| compound | case | functional | remark | formation energy (q = +1) [eV] | formation energy (q = -1) [eV] |
|---|---|---|---|---|---|
| interstitial H near the interface of SiO2 on Si(001) | 0.5 Å into the Si from interface 1, bonded to 2 Si at charge +1, bonded to 1 Si at charge -1, Fermi level at the VBM of Si, against H2 molecules | HISS | one site in one model; its depth differs with its charge; not checked against measurements | 0.38 | 2.54 |